{"compound": "clean Cu(111)", "system": "reaction HfCl4 → HfCl3* + Cl* at a full inhibitor layer of acetic acid (bound by AcOH → C2H3O2* + ½ H2; 6.7 per nm²), 1.48 nm² surface unit cell, gas-phase pressure of 10 Pa", "method": "transition-state theory on optB88-vdW//r2SCAN+rVV10", "remark": "not checked against measurements; from a constrained structure, not a true saddle; the inhibitors move aside, over an unknown barrier; the top may be a constrained point on the way into the layer; with estimated vibrations", "Arrhenius activation energy at 250 °C, relative to the adsorbed state [eV]": 0.42, "log10 of the rate constant from the adsorbed state in s⁻¹ at 250 °C": 9.5, "common logarithm of the rate coefficient for the reverse process (per second) at 250 °C": 0.6, "lg of the reactive collision probability at the surface at 250 °C": -0.1}
{"compound": "Al3Ta", "space_group": "I4/mmm", "system": "Ta_i, Al-site Ta-Al dumbbell with approximate ⟨001⟩ orientation, Strukturbericht D0_22", "method": "r2SCAN + dilute-defect thermodynamics", "remark": "not checked against measurements", "Arrhenius formation energy at 300 °C at exact stoichiometry [eV]": 7.23, "effective formation energy at 300 °C with 0.2 at.% excess Al [eV]": 8.64, "effective formation energy at 300 °C with 0.2 at.% excess Ta [eV]": 6.18}